When the gas-phase dissociative electron attachment e⁻ + Zn(OH)(hfac) → Zn(hfac)⁻ + OH (hfac: hexafluoroacetylacetonato) is calculated with r2SCAN-D4//ωB97X-D3(BJ) (remark: not checked against measurements), the thermochemical threshold at 0 K is 1.73 eV.
When HfBr4 on a (2×1)-O overlayer at threefold hollows on W(110), θ_O = 1/2 ML (molecular adsorbate, areal density 0.88 nm⁻²) is calculated with r2SCAN+rVV10 (remark: partly dissociated, with a bond stretched by over 18%), the q_ads (Bader, net) is 0.12 e and the change in work function on adsorption (ΔΦ) is 0.05 eV.
We ran r2SCAN+rVV10 on one Cl2 molecule in densified vitreous SiO2 (at the bottleneck of one simulation cell, within a ring of 10 Si and 10 O, centered 2.14 Å from the nearest atom of the unperturbed glass, shortest contact Cl···O 2.39 Å) (remark: the glass is a bond-switching model; for the intact gas, which may also react with the glass) and found that its jump length across the barrier is 3.1 Å, its Δr_max of the glass atoms (initial to final state of the jump) is 1.1 Å, its migration energy E_m for that individual jump from its shallower side, computed with coarser settings is 0.38 eV and its E_TS − E(deeper site) for that single hop at coarser settings is 1.71 eV.
When the reaction O-H* + SiMe3Cl → O-SiMe3* + HCl (SiMe3Cl = chlorotrimethylsilane) on amorphous HfO2 surface with an OH density of 6.7 nm⁻² (in-plane cell area 1.19 nm²) is calculated with optB88-vdW//r2SCAN+rVV10 (remark: r2SCAN+rVV10 missed its lab check on barriers; a lower path may exist; one patch of a glass that a learned potential made), the transition-state energy relative to the adsorbed state is 0.98 eV and the transition-state energy relative to the separated reactants is 0.04 eV.